Calculated properties

| Formula | System | Functional | Remark | new Al-Cl bond length in the product [Å] |
|---|---|---|---|---|
| slab of AlN(101̄0) with one OH adsorbed at each top-layer Al site and one H at each top-layer N site | etch step *Al + *OH + HCl(g) + H2O(g) → *Al-Cl + H2O(g) + H2O(g) (HCl turning OH into H2O, with H2O as the proton's relay), A_cell = 0.93 nm² | r2SCAN+rVV10 | the surface is metastable, as it has a lower form | 2.16 |